Calculated properties

Sr5Bi2O2 [P4/mmm], electrons / HSE06 with spin–orbit coupling / maximum PF/τ at room temperature 3.5 ×10¹⁰ W/(m K² s) / maximum PF/τ at 600 K 8.4 ×10¹⁰ W/(m K² s) / maximum PF/τ at 900 K 14 ×10¹⁰ W/(m K² s)
Na2SnTeO6 [P21/c], electrons / r2SCAN with spin–orbit coupling / maximum PF/τ at room temperature 2.9 ×10¹⁰ W/(m K² s) / maximum PF/τ at 600 K 8.1 ×10¹⁰ W/(m K² s) / maximum PF/τ at 900 K 15 ×10¹⁰ W/(m K² s)
MnIn2F6 [P-1] / r2SCAN+U / F_vib(50 K) 41 meV atom⁻¹ / F_vib(100 K) 38 meV atom⁻¹ / F_vib(200 K) 23 meV atom⁻¹ / F_vib(298 K) -2 meV atom⁻¹ / F_vib(600 K) -119 meV atom⁻¹ / F_vib(1000 K) -333 meV atom⁻¹
V6O5F19 [Cm] / r2SCAN+U+rVV10 and HSE06 (remark: signs depend on the cell's orientation) / e11 component of the piezoelectric stress tensor 0.55 C m⁻² / e12 component of the piezoelectric stress tensor 0.04 C m⁻² / e13 component of the piezoelectric stress tensor 0.33 C m⁻² / e15 component of the piezoelectric stress tensor 2.00 C m⁻² / e24 component of the piezoelectric stress tensor -0.08 C m⁻² / e26 component of the piezoelectric stress tensor 0.01 C m⁻²